Crystal	Space group	Functional	Computed band gap [eV]
Cu₂RuW	P4/mmm, #123	HSE06 hybrid DFT	0.0